Simulation summary

compound  space group  theory  result
monoclinic Rb2KPaCl8  P2/m  r²SCAN+rVV10  average Bader volume of Rb 28.7 Å³; average Bader volume of K 23.7 Å³; average Bader volume of Pa 17.6 Å³; average Bader volume of Cl 35.0 Å³
rhombohedral TlAg2IrCl6  R-3  r²SCAN+rVV10  average Bader volume of Tl 31.5 Å³; average Bader volume of Ag 18.9 Å³; average Bader volume of Ir 14.7 Å³; average Bader volume of Cl 27.4 Å³
CaMg2In2  I4/mmm  DFT-r2SCAN  average Bader volume of Ca 17.0 Å³; average Bader volume of Mg 9.3 Å³; average Bader volume of In 48.6 Å³
monoclinic LiTl2PaS4  P2/m  r²SCAN+rVV10  average Bader volume of Li 3.9 Å³; average Bader volume of Tl 28.7 Å³; average Bader volume of Pa 18.8 Å³; average Bader volume of S 29.1 Å³
monoclinic La6CO2N2  C2/m  DFT-r2SCAN  average Bader volume of La 23.3 Å³; average Bader volume of C 18.8 Å³; average Bader volume of O 14.5 Å³; average Bader volume of N 16.1 Å³
monoclinic BaPb5Te6  C2/m  r²SCAN+rVV10  average Bader volume of Ba 28.4 Å³; average Bader volume of Pb 28.2 Å³; average Bader volume of Te 43.2 Å³
rhombohedral La2Pd6B  R-3m  DFT-r2SCAN  average Bader volume of La 18.7 Å³; average Bader volume of Pd 18.7 Å³; average Bader volume of B 7.8 Å³
monoclinic Y4AuO7  C2/m  DFT-r2SCAN  average Bader volume of Y 12.8 Å³; average Bader volume of Au 18.3 Å³; average Bader volume of O 13.6 Å³